Simulation summary

the reaction Ru(CH3NC(CH3)NCH2)(Me-amd)* → Ru(Me-amd)* + CH3NC(CH3)NCH2* on Ru(10-15), Me-amd: N,N'-dimethylacetamidinate by harmonic transition-state theory on RPBE//rev-vdW-DF2 => log10 of the forward rate constant in s⁻¹ (200 °C) 8.5, log10 of the forward rate constant in s⁻¹ (300 °C) 9.2, log10 of the forward rate constant in s⁻¹ (400 °C) 9.7, log10 of the backward rate constant in s⁻¹ (300 °C, per site at unit coverages) 2.4
elementary step *NiCl → *Ni + *Cl on the Al-terminated (101̄1) surface of Ni₂Al₃ by harmonic transition-state theory on rev-vdW-DF2 (remark: this method missed its lab check on barriers) => log10 of the forward rate constant in s⁻¹ (200 °C) 9.1, log10 of the forward rate constant in s⁻¹ (300 °C) 9.7, log10 of the forward rate constant in s⁻¹ (400 °C) 10.1, log10 of the backward rate constant in s⁻¹ (300 °C, per site at unit coverages) 10.8
COH(a) → CO(a) + H(a) on the Ir(100) facet by harmonic transition-state theory on optB88-vdW//rev-vdW-DF2 (remark: the same calculation in rev-vdW-DF2 missed its lab check on barriers) => log10 of the forward rate constant in s⁻¹ (200 °C) 5.3, log10 of the forward rate constant in s⁻¹ (300 °C) 6.5, log10 of the forward rate constant in s⁻¹ (400 °C) 7.4, log10 of the backward rate constant in s⁻¹ (300 °C, per site at unit coverages) -3.0
reaction Rh(CH2CHCHCH2)(Cp)* → Rh(CH2CHCCH2)(Cp)* + H* on Rh(211) precovered with 7.9 O per nm², 1.78 nm² of surface per periodic cell by harmonic transition-state theory on optB88-vdW//rev-vdW-DF2 (remark: the same calculation in rev-vdW-DF2 missed its lab check on clean surfaces' barriers; the surface itself rearranges; the layer rearranges into a higher form than its reference, and a lower one may exist; may be too fast, as any rise to the separated fragments isn't counted) => log10 of the forward rate constant in s⁻¹ (200 °C) 4.0, log10 of the forward rate constant in s⁻¹ (300 °C) 5.7, log10 of the forward rate constant in s⁻¹ (400 °C) 7.0, log10 of the reaction probability per collision from the gas (300 °C, if the layer doesn't block it) 0.0
dissociation of adsorbed HCOOH into adsorbed CHOH and O on F-precovered Mo(321) (10.8 F atoms per nm²), 1.11 nm² of surface per periodic cell by harmonic transition-state theory on rev-vdW-DF2 (remark: this method missed its lab check on clean surfaces' barriers) => log10 of the forward rate constant in s⁻¹ (200 °C) 9.2, log10 of the forward rate constant in s⁻¹ (300 °C) 9.7, log10 of the forward rate constant in s⁻¹ (400 °C) 10.1, log10 of the backward rate constant in s⁻¹ (300 °C, per site at unit coverages) 4.2
Al(CH₃)* + H* → CH₄* + Al* on NiAl(100) (Al termination) by harmonic transition-state theory on rev-vdW-DF2 (remark: this method missed its lab check on barriers) => log10 of the forward rate constant in s⁻¹ (200 °C, per site at unit coverages) -7.3, log10 of the forward rate constant in s⁻¹ (300 °C, per site at unit coverages) -3.8, log10 of the forward rate constant in s⁻¹ (400 °C, per site at unit coverages) -1.3, log10 of the backward rate constant in s⁻¹ (300 °C, per site at unit coverages) -0.7
Hf(NH)F₃* → Hf(HF)NF₂* on Hf/N-terminated HfN(100) by harmonic transition-state theory on RPBE//rev-vdW-DF2 (remark: probably too high; no saddle, and the path may rise further) => log10 of the forward rate constant in s⁻¹ (200 °C) -16.1, log10 of the forward rate constant in s⁻¹ (300 °C) -10.8, log10 of the forward rate constant in s⁻¹ (400 °C) -7.1
the reaction Co(tmeda)Cl2* → Co(CH3N(CH3)CH2CHN(CH3)CH3)Cl2* + H* on Co(0001), tmeda: tetramethylethylenediamine by harmonic transition-state theory on r2SCAN+rVV10//rev-vdW-DF2 (remark: the same calculation in rev-vdW-DF2 missed its lab check on barriers; a bond is so stretched that an adsorbate may be little more than its pieces; its magnetic state may differ from rev-vdW-DF2's; the barrier may be far too high, as the path may not begin at the reactant's lowest pose; it probably has a faster way to split; further bonds break past the saddle) => log10 of the forward rate constant in s⁻¹ (200 °C) -21.6, log10 of the forward rate constant in s⁻¹ (300 °C) -15.7, log10 of the forward rate constant in s⁻¹ (400 °C) -11.6
Ni(cyclo-C(CHCH₃)CHCHCHCH)* → Ni* + cyclo-C(CHCH₃)CHCHCHCH* on Ni(111) by harmonic transition-state theory on rev-vdW-DF2 (remark: this method missed its lab check on barriers; an adsorbate's ring lies on the surface, and has nearly left its metal) => log10 of the forward rate constant in s⁻¹ (200 °C) 8.7, log10 of the forward rate constant in s⁻¹ (300 °C) 9.3, log10 of the forward rate constant in s⁻¹ (400 °C) 9.8
Co(CH₂CHCH₂)(CO)₃* → Co(CO)₃* + CH₂CHCH₂* on CoSi₂(111) with Si termination and a N(CH₃)₂ precoverage of 2.7 per nm², 1.49 nm² of surface per periodic cell by harmonic transition-state theory on optB88-vdW//rev-vdW-DF2 (remark: the same calculation in rev-vdW-DF2 missed its lab check on clean surfaces' barriers; the path may rise further; a lower path may have been missed; only an estimate, as no saddle converged; may be too fast, as any rise to the separated fragments isn't counted) => log10 of the forward rate constant in s⁻¹ (200 °C) 3.1, log10 of the forward rate constant in s⁻¹ (300 °C) 4.8, log10 of the forward rate constant in s⁻¹ (400 °C) 6.1, log10 of the reaction probability per collision from the gas (300 °C, if the layer doesn't block it) -4.7
elementary step *SiCl₂I₂ → *SiCl₂I + *I on the Ni/Si-terminated (010) facet of NiSi in the cell setting with b < a < c by harmonic transition-state theory on rev-vdW-DF2 (remark: this method missed its lab check on barriers) => log10 of the forward rate constant in s⁻¹ (200 °C) 10.8, log10 of the forward rate constant in s⁻¹ (300 °C) 11.1, log10 of the forward rate constant in s⁻¹ (400 °C) 11.4, log10 of the backward rate constant in s⁻¹ (300 °C, per site at unit coverages) -1.4, log10 of the reaction probability per collision from the gas (300 °C) 0.0